First-principles data

* α-cristobalite SiO2(101) with 4.9 single silanols per nm², Al atom (in C4H10AlO4; bonded to O and C, and to 2 O of the surface) of the adsorbed product of the step O-AlMe(OiPr)* + O3 → O-AlMe(OCMe2-OOOH)* (earlier: AlMe2(OiPr) monomer binds at O-H and loses Me as CH4), coverage 0.61 per nm²: PBEsol ΔSCF on r2SCAN+rVV10 geometries (remark: its lab check passed, but had no case like this; its calibration, in a metal, may not carry over; the product may have lower forms) core-level Al 2p3/2 binding energy (from the vacuum level of the adsorbate-free surface, calibrated to one measured line) 79.40 eV
* the gas-phase dissociative electron attachment e⁻ + TiOBr2 → TiOBr + Br⁻: ωB97M-V//ωB97X-D3(BJ) (remark: not checked against measurements; unsure, as CCSD(T) disagrees) thermochemical threshold energy at 0 K 0.37 eV
* low-density amorphous InGaZnO4 (5.24 g/cm³), O atom (of those within 4 Å) whose 1s level changes most at an O vacancy (charge 0): LAK ΔSCF on r2SCAN geometries (remark: not checked against measurements; a learned potential made the glass; some sites aren't minima in HSE06; some sites include a lasting rearrangement of the glass) core-level O 1s binding-energy shift (relative to its element's mean in the defect-free film, mean over 32 sites) 0.07 eV, core-level O 1s binding-energy shift (relative to its element's mean in the defect-free film, lowest of 32 sites) -0.81 eV, core-level O 1s binding-energy shift (relative to its element's mean in the defect-free film, highest of 32 sites) 0.90 eV, scatter (1σ) of the core-level O 1s binding-energy shift (over 32 sites) 0.45 eV, core-level O 1s binding-energy shift (relative to its element's mean in the defect-free film, mean over the 4 sites where it's bonded to 1 Ga and 2 Zn) 0.40 eV, core-level O 1s binding-energy shift (relative to its element's mean in the defect-free film, mean over the 3 sites where it's bonded to 1 Ga and 3 Zn) 0.60 eV
* bare CoSi2(111), ending in a Si-Co-Si trilayer, surface Co atom (bonded to 7 Si, and to C of the adsorbate; 0.5 Å below the adsorbate-free surface's top heavy atom) beside intact adsorbed CH2, coverage 0.91 per nm²: PBEsol ΔSCF on r2SCAN+rVV10 geometries (remark: its lab check passed, but had no case like this; its calibration, in a metal, may not carry over) core-level Co 2p3/2 binding energy (from the Fermi level, calibrated to one measured line) 778.43 eV
* rhombohedral lanthanum aluminate (space group R-3c), oxygen–lanthanum divacancy, minimum-energy configuration at every charge state: HSE06 hybrid DFT (remark: one charge is only metastable; not checked against measurements) transition level above valence band (0/-1) 0.52 eV
* monoclinic ZrO2 (space group P21/c), vacancy of O next to interstitial H, charge -2, spin 1/2, on the O site with 4 Zr at a mean 2.21 Å, about C1 symmetry, nucleus: Zr with 1 H at 2.07 Å and 6 O at 2.07 to 2.31 Å, 3.27 Å from the atom with the most spin: HSE06 hybrid DFT (remark: not checked against measurements) quadrupole coupling eQVzz/h of ⁹¹Zr 25.3 MHz, field-gradient asymmetry η 0.80
* gas-phase reaction TiI3 → TiI2 + I: a collision-limit estimate on PBE0-D3(BJ) (remark: not checked against measurements) log10 of an upper bound on the high-pressure rate constant in s⁻¹ (200 °C) -14.3, log10 of an upper bound on the high-pressure rate constant in s⁻¹ (300 °C) -9.0, log10 of an upper bound on the high-pressure rate constant in s⁻¹ (400 °C) -5.2
* gaseous PdCpF, name: (cyclopentadienyl)fluoropalladium: binary-encounter-Bethe (BEB) theory on Hartree-Fock orbitals with an ωB97M-V threshold (remark: not checked against measurements; Hartree-Fock's electronic state may differ from DFT's; a ground state's spin is unsure) total electron-impact ionization cross section at 10 eV 0.318 Å², total electron-impact ionization cross section at 12 eV 0.885 Å², total electron-impact ionization cross section at 15 eV 1.88 Å², total electron-impact ionization cross section at 20 eV 4.69 Å², total electron-impact ionization cross section at 30 eV 9.41 Å², total electron-impact ionization cross section at 50 eV 13.8 Å²
* reaction CpH* → (Cp)* + H* on N-terminated ε-TaN(10-11): rev-vdW-DF2 (remark: not checked against measurements) reaction energy (each species adsorbed separately) -0.63 eV
* the gas-phase ligand exchange Ni(acac)2 + AlH3 → NiH(acac) + AlH2(acac), acac: acetylacetonate: r2SCAN-D4//ωB97X-D3(BJ) (remark: not checked against measurements; a ground state's spin is unsure) reaction enthalpy at 298 K -90.7 kJ/mol
* bare Ir(111), C atom (bonded to 3 H and Ga; C-Ga 2.00 Å) of intact adsorbed GaMe3, coverage 0.98 per nm²: RPBE ΔSCF on r2SCAN+rVV10 geometries (remark: not checked against measurements; at best metastable, as a reacted form is lower) core-level C 1s binding-energy shift (relative to C bonded to 3 H and Ga in gaseous GaMe3, after adding the adsorbate-free surface's work function) -0.99 eV
* In-doped polar orthorhombic HfO2 (Pca2₁) with In on 18.8% of cation sites and charge-compensating vacancies on 4.69% of O sites, stress-free, one Hf26In6O61 SQS, monodomain, 1 = long axis, 3 = polarization direction with fluorite as the nonpolar reference: r2SCAN+rVV10 (remark: not checked against measurements) piezoelectric constant e31 0.00 C/m², piezoelectric constant e32 -0.32 C/m², piezoelectric constant e15 0.13 C/m², piezoelectric constant e24 0.82 C/m²
* Bi-substituted Ge (Fd-3m, dopant site fraction 3.12%, dopant density 1.4×10²¹ cm⁻³), periodically doped with neutral impurities, r2SCAN cell parameters from before doping, excluding SOC, CB edge read at the L point: TASK on r2SCAN geometries (remark: the same calculation in HSE06 missed its lab check; the band edge that is followed isn't the host's outermost in this method) calculated change in the band gap on doping (between the host-like band edges) -0.087 eV
* t-phase (P42/nmc) HfO2 containing 6.25 at.% Sr on a cation basis and compensating V_O on 3.12% of the O sites, with Sr successively filling adjacent cation planes parallel to (001) of the polar phase, fully relaxed Hf30Sr2O62 supercell: DFT-LDA (remark: not checked against measurements; the tetragonal cell is distorted, and is tetragonal only on average) mean optical permittivity 5.06
* the gas-phase reaction CoCp2 + H2 → CoCpH + CpH: ωB97M-V//PBE0-D3(BJ) (remark: not checked against measurements; unsure, as CCSD(T) disagrees; a ground state's spin is unsure) reaction enthalpy at 298 K 147.2 kJ/mol, Gibbs energy of reaction at 298 K and 1 bar 123 kJ/mol, Gibbs energy of reaction at 500 K and 1 bar 106 kJ/mol, Gibbs energy of reaction at 700 K and 1 bar 90 kJ/mol
* hexagonal zirconium (space group P63/mmc), Ni at an interstitial site: optB86b-vdW on r2SCAN geometries (remark: not checked against measurements) solution energy (against bulk Ni) 0.65 eV
* porous methylated silica glass (SiCOH) containing two CH3 groups per three Si (modeled by Si27C18O45H54), reaction Si-CH3 + H2 → Si-H + CH4 of one molecule with one Si-CH3 bond, one representative site, d(Si–C) = 1.84 Å, attacked Si bound to 3 O + 1 C, leaving C to 3 H + 1 Si, ∠Si–C–X = 111°, 111°, 112°: rev-vdW-DF2 on r2SCAN+rVV10 geometries (remark: the same calculation in r2SCAN+rVV10 missed its lab check on reaction energies; the glass is a bond-switching model) reaction energy (from the free gas and the empty glass, with the by-product removed to the gas, negative if favourable) 0.00 eV
* e + GaH(AsH3) → AsH3 + GaH+ + 2e (dissociative ionization, gas phase): CCSD(T)//ωB97X-D3(BJ) (remark: not checked against measurements) thermochemical threshold energy at 0 K 8.63 eV
* a free-standing (101) film of 6 cation layers cut from tetragonal (P42/nmc) ZrO2, indexed on a 3.6 × 3.6 × 5.2 Å cell, bare, doped with 1 Ge for Zr per 45 Å² cell, dopants in the second cation layer: LDA on r2SCAN+rVV10 geometries (remark: not checked against measurements) solution energy (taking up rutile GeO2 and giving off monoclinic ZrO2) 0.234 eV per Ge, change on doping in the vacuum-level step (face near the dopants minus far face) -0.20 eV
* O-vacancy defect in an a-In-Zn-O film composition of In:Zn = 2:1 (atomic), number of atoms: 168, sample index: 3, Fermi level: CBM, reference: ½O2: DD-PBE0 (remark: a learned potential made the glass; not checked against measurements; corrected for the glass's own relaxation) formation energy at the most stable site (charge +2) 1.86 eV
* c-silicon, Mn at an interstitial site paired with a substitutional B impurity, charge +1, spin 5/2, about C3v symmetry, nucleus: Si with 4 Si at 2.36 to 2.42 Å and 1 Mn at 2.82 Å, 2.82 Å from the atom with the most spin, mean of 3 alike: HSE06 hybrid DFT (remark: the isotropic part lacks core polarization) principal ²⁹Si hyperfine value (smallest in size) -3.79 MHz, principal ²⁹Si hyperfine value (middle in size) -4.67 MHz, principal ²⁹Si hyperfine value (largest in size) -6.82 MHz
* gaseous Nb(NMe2), name: (dimethylamido)niobium: ωB97M-V without VV10//ωB97X-D3(BJ) dipole moment 0.01 D
* aqueous oxidation of the Si-Si bond of SiH2-SiH2 in the ring SiH2(SiH2)3 (a cluster model of amorphous silicon) by H2O2, concerted oxidation with 3 additional explicit waters, etchant concentration 1 mol L⁻¹: ωB97M-V/C-PCM//B3LYP-D4 (remark: this method missed its lab check) Gibbs energy barrier at 25 °C (largest rise from the reactants or any minimum reached first) 125.0 kJ/mol, log10 of the Eyring rate per bond in s⁻¹ (25 °C, 1 mol/L of etchant) -9.1
* gas-phase dissociation Ru(PhEt)(chd) → Ru(chd) + PhEt, PhEt: ethylbenzene, chd: 1,3-cyclohexadiene: r2SCAN-D4//ωB97X-D3(BJ) (remark: not checked against measurements) bond dissociation energy at 0 K 3.23 eV